Sr6ZrO8 (Fm-3m), P_O (6-fold site), dopant: P, 12.5% by BLYP → net spin moment of the cell 1 μB, largest spin moment on one atom 0.663 μB
ZrMn2P2 (1 0 0) surface (I4/mmm), 7.6 Å thick film by GGA-PBEsol (remark: doubtful) → mean distance to the nearest neighbour 2.300 Å, distance between the film's outermost nuclei 5.876 Å, shortest distance between two atoms 2.152 Å